DFT results

amorphous InGaZnO_x (In/Ga/Zn molar ratio 1/4/1), O atom (bonded to 3 Ga and 1 Zn; to 2 Ga and 2 Zn without the defect; 3.97 Å from the defect) at an O vacancy holding one H (charge -1; as H on metal; the missing O was bonded to 3 Ga; nearest metals Ga at 1.8 Å, Ga at 2.0 Å, Ga at 2.3 Å, In at 2.8 Å and Ga at 2.9 Å)
functional: r2SCAN
remark: not checked against measurements; a learned potential made the glass; metals trap two of the electrons, and in HSE06 such forms are almost never as stable as charge +1; includes a lasting rearrangement of the glass; without the cell's charged background, about 0.2 eV higher per unit of positive charge; with the core hole its sign may differ
O 1s binding energy shift without final-state effects, relative to the O average in the defect-free film: -0.40 eV
O 1s BE shift (initial state only, same atom, defective minus pristine): -0.11 eV

the reaction Ir(C2H4)2(acac)(g) + 5/2 H2(g) → Ir(s) + 2 C2H4(g) + 2 CO(g) + 3 CH4(g), acac: acetylacetonate
functional: ωB97M-V with measured sublimation enthalpies
remark: this method missed its lab check
reaction enthalpy ΔH at T = 298 K: -1.12 eV

amorphous HfO2 with 6.7 OH per nm², Cl atom (in Cl3Hf; bonded to Hf; one of 2 alike) of the adsorbed product of the step O-H* + HfCl4 → O-HfCl3* + HCl, coverage 0.84 per nm²
functional: HSE06 ΔSCF on r2SCAN+rVV10 geometries
remark: not checked against measurements; one small patch, and a learned potential made the glass; the product may have lower forms
ΔE_B(Cl 2p3/2) relative to Hf-bonded Cl in HfCl4 gas: -2.98 eV

dried non-crystalline SiO2 with strained, surface-exposed Si and free OH at an areal density of 1.4 nm⁻², surface Si atom (bonded to 4 O, and to N of the adsorbate; 1.4 Å below the adsorbate-free surface's top heavy atom) beside intact adsorbed Hf(NEtMe)4, surface coverage 0.69 nm⁻²
functional: HSE06 ΔSCF on r2SCAN+rVV10 geometries
remark: its lab check passed, but had no case like this; one small patch, and a learned potential made the glass; the surface is metastable, as it has a lower form; at best metastable, as a reacted form is lower
Si 2p3/2 XPS binding energy referred to the vacuum level of the surface before adsorption and calibrated to a single measured peak: 108.99 eV
Si 2p3/2 BE shift from the substrate signal: 0.14 eV

gaseous InH2(NiPr2)⁺, doublet, cation of: (diisopropylamido)dihydridoindium
functional: ωB97X-D3(BJ)
distance from central In to ligand H: 1.685 Å
indium–nitrogen distance: 2.200 Å
H–In–H valence angle: 146 deg
H–In–N angle: 107 deg

amorphous Al2O3 surface with an OH density of 7.2 nm⁻², bis(ethylbenzene)molybdenum adsorbed on a full inhibitor layer of acetic acid (bound by AcOH + OH* → C2H3O2* + H2O; 5.4 per nm²), less one molecule per cell,, 1.11 nm² surface unit cell, gas-phase pressure of 10 Pa
functional: transition-state theory on rev-vdW-DF2//r2SCAN+rVV10
remark: not checked against measurements; one patch of a glass that a learned potential made; the reference layer relaxed to a lower form; the slab has a lower form; with estimated vibrations
log₁₀ of the equilibrium fractional surface coverage of the undissociated molecule at 250 °C, reactions excluded: -9.9

electron-impact ion-pair formation of Be⁺ and O⁻ from gas-phase BeO
functional: ωB97M-V//ωB97X-D3(BJ)
remark: not checked against measurements
thermodynamic threshold energy at 0 K: 12.04 eV

gas-phase dissociative ionization e⁻ + AlMe2(dmp) → AlMe(dmp)⁺ + CH3 + 2 e⁻, dmp: 3-dimethylaminopropyl
functional: PBE0-D3(BJ)//ωB97X-D3(BJ)
remark: not checked against measurements
thermodynamic threshold energy at 0 K: 8.22 eV

N1 Zr1 (Fm-3m, cubic), fluorine in an interstitial position (F_i), most stable position, F coordination: 4 Zr + 4 N, F precursor: HF, by-product: H2
functional: r2SCAN
remark: not checked against measurements
energy of solution ΔE_sol (ZPE not included): 2.57 eV
heat of solution with zero-point correction: 2.56 eV

an isolated pair of neutral He and Tl atoms, lowest electronic state found
functional: scalar-relativistic r2SCAN
energy difference ΔE between the second-lowest and lowest electronic configurations found at a separation of 0.2 Å: 0.99 eV
energy difference ΔE between the second-lowest and lowest electronic configurations found at a separation of 0.25 Å: 0.91 eV
energy difference ΔE between the second-lowest and lowest electronic configurations found at a separation of 0.3 Å: 0.70 eV
energy difference ΔE between the second-lowest and lowest electronic configurations found at a separation of 0.35 Å: 0.44 eV
energy difference ΔE between the second-lowest and lowest electronic configurations found at a separation of 0.4 Å: 0.27 eV
energy difference ΔE between the second-lowest and lowest electronic configurations found at a separation of 0.45 Å: 0.19 eV

Ruddlesden-Popper-type Ba2TiO4, (001)-oriented single-domain I4/mmm film, misfit strain u_m = -2%, parent RP axes ordered a ≤ b, 0 K, fixed-strain boundary conditions
functional: PBEsol
remark: the same calculation in r2SCAN+rVV10 missed its lab check
out-of-plane ε_r between E = −1 and +1 MV/cm: 23.2
out-of-plane ΔP at 1 MV/cm: 1.97 μC/cm2
stored energy density at an out-of-plane field of 1 MV/cm: 0.98 J/cm³

Y-doped tetragonal (P42/nmc) Hf0.5Zr0.5O2 with Y on 6.25% of cation sites and compensating vacancies on 1.56% of O sites, coherent with the (111) plane of the polar phase at -2% biaxial strain, in its own most stable orientation, one SQS supercell (Hf15Zr15Y2O63)
functional: PBEsol
remark: the same calculation in r2SCAN+rVV10 missed its lab check; the tetragonal cell is distorted, and is tetragonal only on average
energy relative to the polar orthorhombic Pca2_1 film: -2.6 meV per formula unit

the gas-phase reaction Hf(OtBu)4 → Hf(OH)(OtBu)3 + Me2C=CH2
functional: ωB97M(2)//PBE0-D3(BJ)
remark: not checked against measurements
one-step enthalpic barrier at 298 K: 252.1 kJ mol⁻¹

Ag (Fm-3m), free-standing 2.37 nm thick (111) film, 10 atomic layers, 300 K, current along [10-1]
functional: RPBE on rescaled r2SCAN geometries
remark: not checked against measurements
G_ball/W: 26.9 G₀/nm
Sharvin conductance per unit area: 0.857 ×10¹⁵ S/m²
ballistic G/A as a fraction of the bulk value: 0.989
fraction of bulk conductivity at the same constant scattering time: 0.962

rutile TaO2, r²SCAN geometry
functional: r2SCAN + Boltzmann transport with a constant mean free path
remark: this method missed its lab check; the lattice has imaginary phonons at 295 K in one or more functionals; so anisotropic that a polycrystal's value can lie far from the mean
normal Hall coefficient at 295 K (low field along a, negative for n-type conduction): -2.35 ×10⁻¹⁰ m³/C
ordinary weak-field Hall coefficient at 295 K with the field along the c axis (negative for electron-like carriers): -3.42 ×10⁻¹⁰ m³/C
ordinary Hall effect (OHE) coefficient averaged over orientations at 295 K (weak field, negative for electrons): -2.70 ×10⁻¹⁰ m³/C

aniline adsorbed on Si(111), with one CH3 on each top Si atom, associative (non-dissociative) adsorption at 0.87 nm⁻²
functional: r2SCAN+rVV10
q_ads (Bader, net): 0.02 e
vacuum level shift upon adsorption: 0.27 eV

low-density a-InGaZnO4 model with ρ = 4.75 g·cm⁻³, In atom (bonded to 5 O at 2.06 to 2.20 Å), defect-free quenched configuration #5
functional: r2SCAN
remark: such values missed their lab check, which had only other elements; a learned potential made the glass; the sign means little, as η is near 1
C_Q(¹¹⁵In): 180 MHz
asymmetry η_Q of the quadrupole coupling tensor: 0.96

bare Cu(111), MoCl5 adsorbed on a full inhibitor layer of acetylacetone (enol) (bound by Hacac → C5H7O2* + ½ H2; 2.7 per nm²), less one molecule per cell,, 1.48 nm² cell
functional: r2SCAN+rVV10
closest approach of the molecule's Cl to any surface Cu atom: 2.36 Å
closest approach of the molecule's Mo to any surface Cu atom: 2.59 Å
precursor Mo height relative to the top of the undisturbed layer (highest heavy atom): -1.2 Å
net Bader charge of the adsorbed molecule: -1.46 e

ZrO2 with the tetragonal P42/nmc structure, epitaxially strained to the (001) plane of the polar phase at 0% biaxial strain, in its own lowest-energy orientation
functional: r2SCAN
remark: the same calculation in r2SCAN+rVV10 missed its lab check
energy relative to the polar orthorhombic Pca2_1 film: 34.5 meV per formula unit

Al-O scission intermediate (Al2O3 model cluster: Al(OH)2(H2O)-OAl(OH)2(H2O), etching species: H2PO4⁻, solvent: water), 3 further explicit waters, etchant at 1 mol/L, a path on which the metal first binds the new group; at this point: with the bond whole and a new group other than water on the metal
functional: B3LYP-D4/C-PCM
interatomic distance r(Al-O) for the bond to the departing group: 1.800 Å

a-In-Zn-O (cation ratio In:Zn = 2:1), Zn atom (neighbours O at 1.86, 1.99, 2.00 and 2.03 Å; H at 1.80 Å; nearest metal Zn at 3.00 Å; 1.8 Å from the defect) at an O vacancy holding two H (charge +1; as two H on metals; the missing O was bonded to 3 In and 1 Zn; nearest metals In at 2.2 Å, In at 2.2 Å, In at 2.5 Å, Zn at 2.6 Å and In at 3.3 Å)
functional: HSE06 on r2SCAN geometries
remark: a learned potential made the glass; the structure isn't a minimum in HSE06; the isotropic part lacks core polarization; this form is never the stable one in HSE06
⁶⁷Zn Fermi contact coupling constant: -65.2 MHz
⁶⁷Zn hyperfine coupling A_xx (smallest-magnitude principal value): -53.1 MHz
intermediate-magnitude principal component of the zinc-67 hyperfine interaction: -59.3 MHz
⁶⁷Zn hyperfine principal value (largest in magnitude): -83.2 MHz

Ge(100)-(2×1), with one OH and one H on each dimer, and every OH on the same side of the row, band of the twist of CH2 bonded to C and N (mixed with the wag of CH2 bonded to C and N; the higher in wavenumber of 2 such; one mode per cell) at the reacting site after the step O-H* + Hf(NEtMe)4 → O-Hf(NEtMe)3* + HNEtMe, 1.3 nm² cell
functional: rev-vdW-DF2
remark: not checked against measurements; the product may have lower forms
IR intensity per cell from the dynamic dipole normal to the surface: 7.2 km/mol

silicon (space group Fd-3m) substitutionally doped with bismuth to 2.3×10²⁰ atoms/cm³ (0.463 atomic percent), without spin-orbit coupling, periodic arrangement of neutral dopant atoms, undoped bulk r2SCAN cell dimensions
functional: LAK on r2SCAN geometries
remark: not checked against measurements
carrier group velocity at the Fermi surface divided by that of the pristine host band, corrected for the array's zone folding: 0.93
spectral weight retained by the unfolded band at E_F: 95 %
proportion of the band's wavefunction weight on Bi sites at E = E_F: 3.5 %
contribution of the replaced host atom to the band at the Fermi surface before doping: 0.5 %

rutile-type TiO2 with 1 Sc and 1 Sb substituted on the Ti sublattice per 8-formula-unit cell, lowest arrangement found, stress-free, space group C2/m, the ideal rutile cell's axes a ≤ b, single domain at 0 K and fixed strain
functional: LDA
remark: the same calculation in r2SCAN+rVV10 missed its lab check; undoped rutile TiO2 comes out much too soft
dielectric constant along c between fields of ±1 MV/cm: 140
ΔP_c at 1 MV/cm: 12.33 μC/cm2
energy-storage density W at E = 1 MV/cm (E ∥ c): 5.69 J/cm³

gaseous RhCp(CO)(NCMe), name: (acetonitrile)(carbonyl)(cyclopentadienyl)rhodium
functional: binary-encounter-Bethe (BEB) theory on Hartree-Fock orbitals with an ωB97M-V threshold
remark: not checked against measurements; Hartree-Fock's electronic state may differ from DFT's
ionization rate constant K_iz for Maxwellian electrons at T_e = 2 eV: 1.8e-15 m³/s
ionization rate constant K_iz for Maxwellian electrons at T_e = 3 eV: 8.9e-15 m³/s
ionization rate constant K_iz for Maxwellian electrons at T_e = 5 eV: 4.2e-14 m³/s
ionization rate constant K_iz for Maxwellian electrons at T_e = 10 eV: 1.9e-13 m³/s

elementary step Ru(CO)3* + * → Ru(CO)2* + CO* on Ru(0001)
functional: harmonic transition-state theory on optB88-vdW//rev-vdW-DF2
remark: the same calculation in rev-vdW-DF2 missed its lab check on barriers; only an estimate, as no saddle converged
log10 of the rate constant of the forward reaction in s⁻¹ at 200 °C: 10.8
log10 of the rate constant of the forward reaction in s⁻¹ at 300 °C: 11.2
log10 of the rate constant of the forward reaction in s⁻¹ at 400 °C: 11.5
log10 k_b (s⁻¹ per site, unit coverages) at 300 °C: 10.2

interstitial oxygen impurity at the (011) twin plane of NiSi (MnP prototype), solute concentration per unit boundary area: 1.51 nm⁻²
functional: PBEsol + Landauer transport
remark: the same calculation in r2SCAN missed its lab check on pure metals' clean boundaries; may not be converged
excess specific resistance relative to the clean boundary: -0.12 fΩ m²
specific resistance: 1.66 fΩ m²
mean reflection coefficient for electrons: 48.7 %
Landauer G/A: 0.2927 ×10¹⁵ S/m²

gas-phase reaction Zr2Cl8 → 2 ZrCl4
functional: RPBE//PBE0-D3(BJ)
remark: not checked against measurements
ΔH_diss(298 K): -22.5 kJ mol⁻¹

gaseous Li(C5Me5)
functional: PBE0-D3(BJ)
coordination bond length Li-C, central atom to ligand: 2.072 Å
IAO atomic charge at the Li centre: 0.94 e
net atomic charge of the central lithium atom by Bader partitioning: 0.86 e

a-Ga-Zn-O (cation ratio Ga:Zn = 5:1), Ga atom (neighbours O at 1.88, 1.88, 1.90 and 2.28 Å; H at 1.61 Å; nearest metal Ga at 2.97 Å; 1.61 Å from the defect) at an O vacancy holding one H (charge +1; as H on metal; the missing O was bonded to 3 Ga; nearest metals Ga at 1.8 Å, Ga at 2.2 Å, Ga at 2.4 Å, Ga at 3.3 Å and Ga at 3.5 Å)
functional: r2SCAN
remark: not checked against measurements; a learned potential made the glass; without the cell's charged background, about 0.2 eV higher per unit of positive charge; with the core hole its sign may differ
Ga 1s binding energy shift without final-state effects, relative to the Ga average in the defect-free film: 0.46 eV
Ga 1s BE shift (initial state only, same atom, defective minus pristine): 0.21 eV

dissociative electron ionisation of isolated FeBr(CO) (products: FeBr, CO⁺, 2 e⁻)
functional: B2GP-PLYP-D3(BJ)//ωB97X-D3(BJ)
remark: not checked against measurements; a ground state's spin is unsure
thermodynamic threshold energy at 0 K: 15.90 eV

HCOOH adsorbed on bare rutile SnO2(110), coverage 0.78 per nm², intact
functional: r2SCAN+rVV10
remark: at best metastable, as a reacted form is lower in r2SCAN+rVV10
surface preparation energy (distortion to the adsorption geometry): 0.16 eV
adsorbate contribution to the deformation energy: 0.12 eV
adsorbate-slab interaction energy, excluding deformation energies: -1.75 eV
nonlocal dispersion contribution to the adsorption energy: -0.21 eV
change in vibrational zero-point energy (ZPE) due to adsorption: 0.06 eV
largest harmonic wavenumber of the adsorbed species: 3648 cm⁻¹